Computed values

Within DFT (LDA), CaGeF6 (Fm-3m) (remark: doubtful: it includes the strain energy of another functional's geometry) is found to have an energy relative to the R3̄ phase of 8.74 meV per atom. Within AM05, LN-type TiZnO₃ (remark: doubtful: it includes the strain energy of another functional's geometry) is found to have an energy relative to the R3̄ phase of 28.07 meV per atom.